When monoclinic Ti₄Zn₂O (C2/m) (wavelength: 555, thickness: 200) is calculated with PBEsol, the yellowness b* is 2, the chroma C* is 3, the share of sunlight that a flat surface absorbs is 44 %, the transmittance of daylight through a film 200 nm thick is 0.00 %, the width of the hyperbolic range of photon energy is 0.00 eV and the contrast of the reflectance between polarisations at 555 nm is 7 points.
We ran PBEsol on HfTi4Bi4 (I4/m) (wavelength: 555, thickness: 200) and found that its yellowness b* is 5, its chroma C* is 5, its share of sunlight that a flat surface absorbs is 48 %, its transmittance of daylight through a film 200 nm thick is 0.00 %, its width of the hyperbolic range of photon energy is 0.00 eV and its contrast of the reflectance between polarisations at 555 nm is 4 points.
We ran r2SCAN+rVV10 on orthorhombic Ni₃GeS (Pnma) (wavelength: 633, thickness: 10) and found that its yellowness b* is 3, its chroma C* is 4, its share of sunlight that a flat surface absorbs is 44 %, its transmittance of daylight through a film 10 nm thick is 26 %, its width of the hyperbolic range of photon energy is 0.00 eV and its contrast of the reflectance between polarisations at 633 nm is 12 points.
We ran PBEsol on Tm-123 (Ba₂TmCu₃O₇) (wavelength: 555, thickness: 200) and found that its yellowness b* is 3, its chroma C* is 5, its share of sunlight that a flat surface absorbs is 63 %, its transmittance of daylight through a film 200 nm thick is 0.00 %, its width of the hyperbolic range of photon energy is 0.49 eV and its contrast of the reflectance between polarisations at 555 nm is 26 points.
We ran PBEsol on cubic Li₂PdIn (F4̄3m) (wavelength: 532, thickness: 10) and found that its yellowness b* is 24, its chroma C* is 24, its share of sunlight that a flat surface absorbs is 20 %, its transmittance of daylight through a film 10 nm thick is 61 %, its width of the hyperbolic range of photon energy is 0.00 eV and its contrast of the reflectance between polarisations at 532 nm is 0 points.
When rhombohedral Ni₃C (wavelength: 633, thickness: 10) is calculated with PBEsol, the yellowness b* is 5, the chroma C* is 5, the share of sunlight that a flat surface absorbs is 44 %, the transmittance of daylight through a film 10 nm thick is 30 %, the width of the hyperbolic range of photon energy is 0.00 eV and the contrast of the reflectance between polarisations at 633 nm is 9 points.